[r²SCAN] Mn₂TiV₃(PO₄)₆ in R3: magnetization = 0.13 T, spin polarisation at the Fermi level = -100 %
[r²SCAN] BaNiCo₃O₈ in R-3m: magnetization = 0.069 T, spin polarisation at the Fermi level = -100 %